LaZnSbO (P4/nmm), Sb_O | r2SCAN with HSE06 band edges | (-1/+1) transition level above the valence band 0.33 eV | (-1/+1) transition level below the conduction band 0.25 eV